DFT results

When the first transition state in the aqueous cleavage of the In-N bond of [In(OH)3-NH2]⁻ (a cluster model of InN in an alkali) by H3PO4 (3 further explicit waters, etchant at 1 mol/L, a path on which the metal first binds the new group; at this point: In-O forms) is calculated with B3LYP-D4/C-PCM, the In-N distance (bond to the leaving group) is 2.232 Å, the magnitude of the imaginary frequency is 75 cm-1, the In-O distance (forming bond) is 3.106 Å and the angle between the forming bond and the bond to the leaving group is 63 degrees.
When the intermediate in the aqueous cleavage of the In-N bond of InCl2(H2O)-NH2 (a cluster model of InN) by HBr (3 further explicit waters, etchant at 1 mol/L, its parts already together, a path on which the metal first binds the new group; at this point: with the bond whole and a new group other than water on the metal) is calculated with B3LYP-D4/C-PCM, the In-N distance (bond to the leaving group) is 2.269 Å, the In-Br distance (new bond) is 2.638 Å and the angle between the new bond and the bond to the leaving group is 92 degrees.
When the third transition state in the aqueous cleavage of the In-N bond of [In(OH)3-NH2]⁻ (a cluster model of InN in an alkali) by HF2⁻ (3 further explicit waters, etchant at 1 mol/L, a path on which the metal first binds the new group; at this point: In-N breaks) is calculated with B3LYP-D4/C-PCM (remark: continuum solvation is poor at so high a charge), the In-N distance (bond to the leaving group) is 2.838 Å and the magnitude of the imaginary frequency is 116 cm-1.
When gaseous In(NCO)⁻ (doublet, anion of: (isocyanato)indium) is calculated with ωB97X-D3(BJ), the In-N distance is 2.241 Å.